| Formula | Space group | Method | Second-order elastic constant C11 [GPa] | Second-order elastic constant C12 [GPa] | Second-order elastic constant C13 [GPa] | Second-order elastic constant C33 [GPa] | Second-order elastic constant C44 [GPa] | Second-order elastic constant C66 [GPa] |
|---|---|---|---|---|---|---|---|---|
| CdSiN2 | I-42d | DFT-r2SCAN | 310 | 126 | 159 | 232 | 140 | 110 |